SrCr3O4 in Pm-3n, #223 | r²SCAN+U | largest atomic moment 2.91 μB | magnetisation 0.00 T
LuHf2TaO8 in Fmm2, #42 | r²SCAN | density 10.14 g/cm³ | energy above competing phases 44 meV/atom | cohesive energy 7.60 eV/atom
Al2TeS2 in I41md, #109 | a learned potential, harmonic, on a structure that the potential relaxed and DFT didn't | lowest optical phonon at Γ (negative if imaginary) by a learned potential 60 cm⁻¹ | highest phonon at Γ without the LO shift by a learned potential 491 cm⁻¹ | lowest phonon among the waves that double the cell (negative if imaginary) by a learned potential 41 cm⁻¹ | most imaginary phonon (negative, or 0 if there is none) by a learned potential 0 cm⁻¹ | top of the phonon spectrum by a learned potential 512 cm⁻¹ | mean phonon frequency by a learned potential 255 cm⁻¹
Th2NiBi2F2 in P-4m2, #115 | r²SCAN | formation energy -1.8 eV per atom
Li3MnRhO5 in C2/m | r²SCAN | volume 9 Å³ per atom
MgCuP in Pnma | r²SCAN | energy given off on taking up O2 9.41 eV per molecule | mass that the first step takes up as O2 13.5 %
YCo4Cu in P-6m2 | r²SCAN | volume 14 Å³ per atom
Tl2InNbTe4 in I-42m, #121 | HSE06 | calculated band gap 1.4 eV
KBaCo2O4 in P21, #4 | r²SCAN+U | density 4.60 g/cm³ | energy above competing phases 37 meV/atom
K2HfI6 in C2/m, #12 | r²SCAN+rVV10 | magnetic moment 0.0 μB per atom
Rh3Te8 in R-3, #148 | PBE | magnetic moment 0.0 μB per atom
SrLaVO4 in C2, #5 | r²SCAN+U | magnetic moment 0.0 μB per atom